With LAK on r2SCAN geometries, we obtain for a Ga atom (bonded to 5 O; 3.77 Å from the defect) at an O vacancy (charge +2; the missing O was bonded to 1 Ga and 2 Zn; nearest metals Zn at 2.3 Å, Zn at 3.0 Å, Ga at 3.4 Å, Zn at 3.5 Å and Ga at 3.6 Å) in amorphous InGaZnO4 (a-InGaZnO4) (remark: such values missed their lab check; a learned potential made the glass; includes a lasting rearrangement of the glass) a quadrupole coupling C_Q of ⁷¹Ga of 13.0 MHz.

With LAK on r2SCAN geometries, we obtain for a Ga atom (bonded to 4 O; 2.96 Å from the defect) at interstitial H (charge -1; as H on metal; nearest metals Ga at 1.6 Å, Ga at 2.2 Å, Ga at 3.0 Å, Zn at 3.1 Å and Zn at 3.3 Å) in gallium zinc oxide (amorphous, 1 Ga per 1 Zn) (remark: such values missed their lab check; a learned potential made the glass; usually not the lowest form at this charge) a quadrupole coupling C_Q of ⁷¹Ga of 23.8 MHz.

Calculations on a Ga atom (bonded to 5 O; 3.71 Å from the defect) at interstitial H (charge -1; as H on metal; nearest metals Ga at 1.7 Å, Ga at 1.8 Å, In at 2.7 Å, Zn at 3.0 Å and Ga at 3.3 Å) in In-Ga-Zn oxide (amorphous, 2:1:2 metal atomic ratio) with r²SCAN (remark: such values missed their lab check; a learned potential made the glass; usually not the lowest form at this charge) yield a quadrupole coupling C_Q of ⁷¹Ga of -16.9 MHz and a field-gradient asymmetry η of 0.48.

With HSE06 on r2SCAN geometries, we obtain for a Ga atom (bonded to 4 O; 3.13 Å from the defect) at an O vacancy (charge 0; the missing O was bonded to 1 In and 2 Ga; nearest metals Ga at 1.3 Å, Ga at 1.7 Å, In at 2.5 Å, Ga at 3.1 Å and Ga at 3.4 Å) in In-Ga-Zn oxide (amorphous, 1:4:1 metal atomic ratio) (remark: such values missed their lab check; a learned potential made the glass) a quadrupole coupling C_Q of ⁷¹Ga of -15.0 MHz.